DFT results

crystal	space group	system	method	remark	result
H-covered Ag(111) at a coverage of 27.8 H atoms/nm², starting from the clean surface	-	reaction H(g) → H(surface), 0.86 nm² supercell	RPBE//r²SCAN+rVV10	r2SCAN+rVV10 missed its lab check; a rebuilt layer, which a real surface needn't reach	average reaction energy from zero to this coverage -1.73 eV
a Ge vacancy near the interface of HfO2 on Ge(001)	-	1.8 Å into the Ge from interface 1, the upper (001) face of Ge against HfO2, at a site bonded to 4 Ge	DFT-HSE06	one site in one model; one charge is only metastable; the defect moves or rebonds away from this site; includes a wider rearrangement of the stack; not converged with the cell's size; this method missed its lab check; includes rebonding	mass-weighted structural difference between the equilibrium geometries in charge states +2 and -2 32.2 amu^½ Å
the reaction CH3* → CH2* + H* on Si-terminated PtSi(011) (axes b < a < c) precovered with 3.8 CH3 per nm²	-	1.58 nm² cell	rev-vdW-DF2	this method missed its lab check on clean surfaces' barriers	activation energy (E_a) relative to the adsorbed reactant state 1.80 eV; reverse reaction barrier with respect to separately adsorbed products 1.08 eV; ΔE_TS relative to the clean surface (gas-phase reference for both) 0.03 eV
S at the Σ5 CSL twist boundary on the (001) plane of fcc Ir	-	sitting substitutionally on Ir positions, solute excess counted as 2.71 solute atoms per nm²	PBEsol + Landauer transport	the same calculation in r2SCAN missed its lab check on pure metals' clean boundaries; the solute changed the boundary's structure; may not be converged	solute-induced increase in specific grain boundary resistance 0.177 fΩ m²; specific resistance 0.778 fΩ m²; mean electron reflectivity 61.3 %; area-normalised Landauer conductance, G/A 0.7888 ×10¹⁵ S/m²
amorphous In-Ga-Zn-O (In:Ga:Zn = 3:1:1)	-	O atom (of a hydroxyl; neighbours Ga at 1.92 Å (which has 6 O), Zn at 2.03 Å (5 O), In at 2.59 Å (6 O); H at 0.984 Å; 0.98 Å from the defect) at interstitial H (charge +1; as a hydroxyl; nearest metals Ga at 2.4 Å, Zn at 2.4 Å, Zn at 2.7 Å, In at 3.0 Å and In at 3.2 Å), broadening = 1 eV, energy calibrated to expt. ZnO peak	r²SCAN with half a core hole	such values missed their lab check; a learned potential made the glass	oxygen K-edge XAS onset (0.25 Mb cross-section threshold) 534.13 eV; O K-edge absorption centroid position in the 528–548 eV window 540.38 eV; O K-edge XAS peak position (1st of 2 peaks) 536.6 eV; O K-edge NEXAFS peak energy (2nd peak out of 2) 540.0 eV
Ru(0001) (clean)	-	band of the torsion of CH3 bonded to three Ru (one mode per cell) at the reacting site after the step OMe* → O* + CH3* (earlier: OMe is adsorbed alone), 1.0 nm² surface cell	rev-vdW-DF2	not checked against measurements; the product may have lower forms	infrared intensity per cell for polarization perpendicular to the surface 0.0 km/mol
Cu3Al	No. 59	freestanding [100]-oriented nanowire, 0.76 nm in diameter,, a shorter than b, 16 atoms per repeat, as Al4Cu12	RPBE on rescaled r²SCAN geometries	this method missed its lab check on elements' work functions	WF 4.38 eV
Si–Si bond scission in SiF3-Si(SiH3)(GeH3)2 (SiGe cluster model) by aqueous F⁻	-	3 added explicit waters, c(etchant) = 1 mol/L, associative path instead of the lowest path located	ωB97M-V/SMD//B3LYP-D4	this method missed its lab check; rough, as a constrained structure stands in for a saddle	Gibbs free energy barrier at 25 °C (largest rise from the reactants or any preceding minimum) 48.0 kJ mol⁻¹
SiF3-H Si-H oxidation by H2O2 with HF, aqueous	-	3 additional explicit water molecules, 1 M preassociated etchant, stepwise oxidation	ωB97M-V/C-PCM//B3LYP-D4	this method missed its lab check	Gibbs free energy barrier at 25 °C (largest rise from the reactants or any preceding minimum) 85.3 kJ mol⁻¹; log10(k_Eyring/s⁻¹) per bond at 25 °C with 1 mol/L pre-associated etchant -2.1
amorphous In-Ga-Zn oxide (In:Ga:Zn = 2:3:1)	-	O atom (bonded to 3 In and 1 Zn; 2.73 Å from the defect) at an O vacancy with one H 6.0 Å away (charge -1; as H on metal; the missing O was bonded to 1 In and 2 Ga; the metals nearest to the vacant site are In at 2.0 Å, Zn at 2.3 Å, Ga at 2.5 Å, Ga at 3.0 Å and In at 3.1 Å)	DFT-r2SCAN	not checked against measurements; a learned potential made the glass; it may ionize in a larger cell; metals trap two of the electrons, and in HSE06 such forms are almost never as stable as charge +1; without the cell's charged background, about 0.2 eV higher per unit of positive charge; with the core hole its sign may differ	initial-state ΔBE(O 1s) vs. the O mean in the defect-free film -0.40 eV; initial-state chemical shift of the O 1s XPS binding energy from the same atom's defect-free value -0.26 eV
dissociation of adsorbed Al(C2H5)3 into adsorbed Al(C2H5)2 and C2H5 on the Al/Sc-terminated Al3Sc(111) surface bearing 2.5 acetylacetonate (acac) per nm²	-	2.03 nm² cell, acac: acetylacetonate	harmonic transition-state theory on r²SCAN+rVV10//rev-vdW-DF2	the same calculation in rev-vdW-DF2 missed its lab check on clean surfaces' barriers; the layer rearranges into a higher form than its reference, and a lower one may exist; any barrier to entering the layer is left out; may be too fast, as any rise to the separated fragments isn't counted	log10 of the reactive sticking coefficient at 300 °C, neglecting site blocking by the layer -1.2
NiCl2(10-14) with a single NiCl2 unit added	-	reaction Ni* + 2 Cl* + 2 HI(g) → NiI2(g) + 2 HCl(g) at the added Ni atom (originally bonded to 4 Cl), 1.44 nm² supercell	ωB97M-V//r²SCAN+rVV10	r2SCAN+rVV10 missed its lab check on which materials etch; a lower magnetic state may exist	overall reaction energy per atom removed 1.11 eV